* LuTaO4 (I-4m2, no. 119), using the ScTaO4 cell parameters: DFT (LDA) mean distance to the nearest neighbour 1.961 Å, mean distance from the Lu site to its 6 nearest neighbours 2.114 Å
* ordered WNbSe0.5Te3.5 (Pm, no. 6): rev-vdW-DF2 formation energy -0.31 eV per atom